Formula	Space group	Theory	Remark	E_form [eV per atom]
ordered In0.625Al0.375As0.625Sb0.375	R3m, #160	rMS-RPBEl	doubtful: it includes the strain energy of another functional's geometry	-0.2
Mn3Se4	P6_3/m, #176	SCAN+rVV10	doubtful: it includes the strain energy of another functional's geometry	-0.5
BaRh2O6	P-31m, #162	PBEsol	-	-1.3
WIr2Co	Ama2, #40	PBEsol	-	-0.3